{"compound": "Ba3Al3P5", "space_group": "R-3c", "system": "(0001) surface, ending in 3 Ba over 3 P", "method": "r2SCAN+rVV10", "outward displacement of the outermost Ba atoms relative to the slab centre [Å]": -0.37}
{"compound": "CuEuO2(10-11) slab", "space_group": "R-3m, #166", "system": "terminated by a half-occupied layer of Eu over O", "method": "r²SCAN", "outward displacement of the outermost Eu atoms relative to the slab centre [Å]": -0.21}
{"compound": "TiZn2O4(001) slab", "space_group": "P4322, #95", "system": "terminated by a half-occupied layer of Zn over O", "method": "r²SCAN", "outward displacement of the outermost Zn atoms relative to the slab centre [Å]": -0.69}
{"compound": "ottemannite Sn2S3(100) slab", "system": "terminated by Sn (out of SnS) over S (out of SnS), S, Sn (out of SnS), S (out of SnS) and SnS", "method": "r2SCAN+rVV10", "outward displacement of the outermost Sn atoms relative to the slab centre [Å]": -0.01}
{"compound": "MoInBa2O6(101) slab", "space_group": "I4/mmm, #139", "system": "terminated by a half-occupied layer of In over BaO3", "method": "r2SCAN+U", "outward displacement of the outermost In atoms relative to the slab centre [Å]": 0.13}
{"compound": "Sc3PN(100) slab", "space_group": "Cmcm, #63", "system": "terminated by Sc3PN over Sc3PN", "method": "r²SCAN", "outward displacement of the outermost P atoms relative to the slab centre [Å]": 0.00, "outward displacement of the outermost N atoms relative to the slab centre [Å]": -0.35}
{"compound": "CaReO4Cl·2H2O(110) slab", "space_group": "Cmcm, #63", "system": "terminated by Ca over O", "method": "r²SCAN", "outward displacement of the outermost Ca atoms relative to the slab centre [Å]": -0.32}
{"compound": "Ir3LaSi7(0001) slab", "space_group": "R-3c, #167", "system": "terminated by a half-occupied layer of La over 3 Si", "method": "r²SCAN", "outward displacement of the outermost La atoms relative to the slab centre [Å]": -0.01}
{"compound": "VNbO4(110) slab", "space_group": "C2/m, #12", "system": "terminated by O over O and V", "method": "r2SCAN+U", "outward displacement of the outermost O atoms relative to the slab centre [Å]": -0.03}
{"compound": "VO5As(001) slab", "space_group": "Pnma, #62", "system": "terminated by 2 O (out of VO2) over V (out of VO2), O, As, 4 O, As, O, VO2 and VO2", "method": "r²SCAN", "outward displacement of the outermost O atoms relative to the slab centre [Å]": -0.08}
{"compound": "MgTi2O10P2(10-1) slab", "space_group": "P21/c, #14", "system": "terminated by O over O, O, a half-occupied layer of P, O, O and Ti", "method": "r²SCAN", "outward displacement of the outermost O atoms relative to the slab centre [Å]": 0.29}
{"compound": "Pd5MnS(100) slab", "space_group": "P4/mmm, #123", "system": "terminated by a half-occupied layer of MnPd2 over Pd3S", "method": "r²SCAN", "outward displacement of the outermost Mn atoms relative to the slab centre [Å]": -0.17, "outward displacement of the outermost Pd atoms relative to the slab centre [Å]": -0.09}
{"compound": "Li2KBO3(100) slab", "space_group": "Pnma, #62", "system": "terminated by K over O", "method": "r²SCAN", "outward displacement of the outermost K atoms relative to the slab centre [Å]": -0.39}
{"compound": "Fe3N2(010) slab", "space_group": "Pbcm, #57", "system": "terminated by a half-occupied layer of N over Fe2N", "method": "r²SCAN", "outward displacement of the outermost N atoms relative to the slab centre [Å]": -0.57}
{"compound": "Y5Rh2O12", "space_group": "C2/m", "system": "(11-2) surface, ending in O over RhO4", "method": "r²SCAN", "outward displacement of the outermost O atoms relative to the slab centre [Å]": 0.01}
{"compound": "V2Cu2O7(001) slab", "space_group": "P-1, #2", "system": "terminated by a half-occupied layer of Cu over O, 2 O and V", "method": "r²SCAN", "outward displacement of the outermost Cu atoms relative to the slab centre [Å]": -0.83}